DFT results

formula; symmetry; system; functional; result
NbZr₂CN₂; Imm2; (010) facet, t_film = 9.1 Å; PBEsol; workfunction 2.79 eV
ScBSe₃; I4̄m2; (100) facet, t_film = 3.6 Å; PBEsol; γ_surf 0.46 J/m2